Calculated properties

r²SCAN shifted to the HSE06 gap predicts that Cs2TlRhF6 in Fm-3m has a long-wavelength limit of the optical refractive index n∞ of 1.70, an optical permittivity ε_opt of 2.88, a 589 nm refractive index of 1.73, a V-number of 35, a direct absorption onset at α = 1 μm⁻¹ of 4.42 eV and a theoretical absorption onset relative to the band gap of 0.08 eV.
r²SCAN gives Na4PrPu3S8 in R-3m, no. 166 a μ_net without 4f moments of 15.00 μB per formula unit and a non-4f contribution to the magnetisation of 0.45 T.